Simulation summary

Within ωB97M-V//ωB97X-D3(BJ), gaseous SiMe3(NHtBu) (name: (tert-butylamino)trimethylsilane) is found to have a ΔE for cation relaxation from the neutral equilibrium structure of -0.44 eV.
Within ωB97M-V//ωB97X-D3(BJ), gaseous SiCl3(dmae) (name: trichloro(2-dimethylaminoethoxy)silane) is found to have a ΔE for cation relaxation from the neutral equilibrium structure of -0.90 eV.
Within ωB97M-V//ωB97X-D3(BJ), gaseous HCS (name: thioformyl radical) is found to have a ΔE for cation relaxation from the neutral equilibrium structure of -0.92 eV and an E(anion//anion) − E(anion//neutral) of -0.58 eV.
Within ωB97M-V//ωB97X-D3(BJ), gaseous GeFCl2 (name: dichlorofluorogermyl radical) is found to have a ΔE for cation relaxation from the neutral equilibrium structure of -1.23 eV and an E(anion//anion) − E(anion//neutral) of -0.93 eV.
Within ωB97M-V//ωB97X-D3(BJ), gaseous FSO3H (name: fluorosulfonic acid) is found to have a ΔE for cation relaxation from the neutral equilibrium structure of -0.72 eV.
gaseous CuH(hfac) (name: (hexafluoroacetylacetonato)hydridocopper) was studied in ωB97M-V//ωB97X-D3(BJ), where its E(cation, rearranged minimum) − E(cation, neutral geometry) equals -3.02 eV and its E(anion//anion) − E(anion//neutral) equals -0.44 eV.
gaseous Mo(O2CH)2 (name: bis(formato)molybdenum) was studied in ωB97M-V//ωB97X-D3(BJ), where its ΔE for cation relaxation from the neutral equilibrium structure equals -0.61 eV.
gaseous Si(tBu)F3 (name: (tert-butyl)trifluorosilane) was studied in ωB97M-V//ωB97X-D3(BJ), where its ΔE for cation relaxation from the neutral equilibrium structure equals -0.97 eV.
Within ωB97M-V//ωB97X-D3(BJ), gaseous Fe(NO) (name: nitrosyliron) (remark: a ground state's spin is unsure; spin-contaminated) is found to have a ΔE for cation relaxation from the neutral equilibrium structure of -0.11 eV and an E(anion//anion) − E(anion//neutral) of -0.03 eV.
Within ωB97M-V//ωB97X-D3(BJ), gaseous SbCl2(SH) (name: dichloro(sulfanyl)antimony) is found to have a ΔE for cation relaxation from the neutral equilibrium structure of -0.50 eV and an E(anion//anion) − E(anion//neutral) of -1.68 eV.
Within ωB97M-V//ωB97X-D3(BJ), gaseous SeBr2 (name: selenium dibromide) is found to have a ΔE for cation relaxation from the neutral equilibrium structure of -0.09 eV and an E(anion//anion) − E(anion//neutral) of -1.33 eV.
Within ωB97M-V//ωB97X-D3(BJ), gaseous Sn(allyl)2 (name: bis(allyl)tin) is found to have an E(cation, rearranged minimum) − E(cation, neutral geometry) of -0.47 eV.